Computed values

When ordered Sn0.4Ge0.6Se (Immm) ((001)-plane biaxial strain: -3%) is calculated with PBEsol, the average volume per atom is 22.5 Å^3/atom.
We ran PBEsol on wurtzite-derived zinc silicon nitride and found that its median photon energy hν for optical transitions is 8.531 eV.
We ran HSE06 on Na2SrSiSe4 (I-42m) and found that its E_f is -1.26 eV/atom.
When WAu2Ni2 (C2/m) is calculated with MACE-MPA-0 (machine-learned potential), the compression modulus is 211 GPa.
We ran TM on Cu2In2SnSb (R3m) and found that its average volume per atom is 21.0 Å^3/atom.
When post-perovskite magnesium metagermanate is calculated with r2SCAN, the a-axis length is 2.810 Å, the b-axis length is 9.335 Å, the cell length c is 6.931 Å, the mass density is 5.294 g/cm3, the average distance from each atom to its closest neighbor is 1.930 Å and the minimum first-shell distance around Ge is 1.901 Å. Measurements on MgGeO3 (ilmenite, R-3) find a density of 4.97 g/cm³.
We ran HSE06+D3 on dry ice (carbon dioxide) and found that its energy difference ΔE with respect to the P42/mnm phase is -6.97 meV per atom.
We ran EAM (force field) on AgAl4 (R-3m) and found that its average volume per atom is 16.6 Å^3/atom.
We ran HSE06 on KAuSe2O8 (P-1) and found that its calculated Eg is 3.86 eV.
We ran HSE06 on rock-salt aluminium nitride (-3% [110] uniaxial strain, lateral dimensions fixed) and found that its calculated Eg is 5.88 eV. As measured, unstrained AlN (P63mc) has a band gap of 6.0 eV (direct).
When HgTe (mercury(II) telluride) (P3221) (-3.6% axial strain in the [0001] direction) is calculated with HSE06, the mean transverse normal strain is 1.229 %.
When La3Mn2O7 (I4/mmm) is calculated with PBEsol+DMFT, the largest screened d-shell local moment in the paramagnetic phase is 4.271 μ_B and the largest unscreened (instantaneous) d-shell local moment is 4.356 μ_B.
We ran rVV10 on NbSn (Pm-3m) and found that its DOS near EF (about ±0.2 eV) is 0.932 states/eV per atom, its average electron speed at the Fermi level is 4.392 10⁵ m/s and its energy difference ΔE with respect to the I4/mmm phase is 175.5 meV per atom.
We ran HSE06 on Ca3Ni7SiGe (R-3m) (R-3m-ordered, unlike-pair fraction 100%) and found that its DOS near EF (about ±0.4 eV) is 0.361 states/eV per atom.
When Ba3PbSn2O9 (P-3m1) is calculated with HSE06, the calculated minimum direct energy gap is 1.671 eV.
When stannite CZGeS (I-42m) (+1% axial strain in the [001] direction) is calculated with r2SCAN, the strong-absorption onset (α = 10 μm⁻¹) is 1.873 eV, the reflectance at 589 nm is 26.48 %, the n at 589 nm is 2.985, the extinction coefficient at 589 nm is 0.601, the n at 193 nm is 2.469 and the extinction coefficient at 193 nm is 1.541. Experimentally, unstrained Cu2ZnGeS4 (phase not stated) has a refractive index of 2.65 (at 886 nm, at photon energy 1.4 eV).